crystal	symmetry	case	method	resistivity ρ at 300 K [μΩ cm]
HfWSi	Fmmm	-	r²SCAN	47.2
Y<sub>6</sub>O	P-31m, #162	-	r²SCAN	85.2
Ni<sub>2</sub>AuIn<sub>3</sub>	Cmmm, #65	-	PBEsol	11.7
LaZnGa<sub>2</sub>	R-3m, #166	in the LaAuGa<sub>2</sub> lattice	PBEsol	32.7
CoIn<sub>2</sub>	I4/mcm, #140	-	PBEsol	11.1
HfZn<sub>2</sub>Si	P4/mmm, #123	-	r²SCAN	11.8
Y<sub>5</sub>Ag	P4/mmm, #123	-	r²SCAN	97.4
Hf<sub>2</sub>TaV<sub>3</sub>N<sub>6</sub>	R32, #155	-	r²SCAN	82.3